DFT results

1. La2Rh4AgSb3 (P-4m2): r2SCAN states at Fermi level with spin-orbit coupling 0.43 per eV per atom
2. F₈InNa₂Pb (Pmmm): r2SCAN states at Fermi level with spin-orbit coupling 0.10 per eV per atom
3. Ni2RhPt3 (P4/mmm): r2SCAN states at Fermi level with spin-orbit coupling 1.06 per eV per atom, cohesive energy with spin-orbit coupling 5.06 eV/atom
4. Sr2AgAu4Ga3 (P-4m2): r2SCAN states at Fermi level with spin-orbit coupling 0.41 per eV per atom